Simulation summary

| Compound | Space group | Theory | Remark | Result |
|---|---|---|---|---|
| Bi2AgRbO4 | No. 12 | DFT (r2SCAN) | without LO-TO splitting | top optical phonon 575 cm-1 |
| GaCa2SeBr5 | No. 156 | r2SCAN+rVV10 | - | density 3.82 g/cm³; energy above competing phases 34 meV/atom; cohesive energy 3.72 eV/atom |
| GaTh3 | No. 63 | DFT (PBE) | - | energy of formation -0.18 eV/atom |
| MgRu2Al2 | I4/mmm | DFT (r2SCAN) | - | net moment 0.00 μB/atom |
| Ta3Rb4SbO12 | No. 5 | G0W0@r2SCAN (with r2SCAN's spin-orbit coupling added) | - | calculated least direct gap by G0W0 with spin-orbit coupling 5.85 eV; calculated excess of the least direct gap over the band gap by G0W0 with spin-orbit coupling 0.00 eV |
| Cr2ThB6 | No. 71 | DFT (PBEsol) | - | mean linear thermal expansion at 300 K in the full quasi-harmonic approximation by PBEsol 5.5 10⁻⁶/K; share of the other modes' expansion at 300 K that stiffening modes cancel, by PBEsol 0.0 % |
| HfBa2O4 | No. 139 | DFT (r2SCAN) | - | volume 16.7 Å³/atom |
| GaV3C2 | No. 194 | DFT (r2SCAN) | - | share of sunlight that a flat surface absorbs 46 %; plasmonic quality −ε1/ε2 at 633 nm 0.00; reflectance at 633 nm 49 %; transmittance of daylight through a film 10 nm thick 25 %; contrast of the reflectance between polarisations at 633 nm 4 points; ratio of the second-greatest to the greatest of the three principal plasma energies 1 |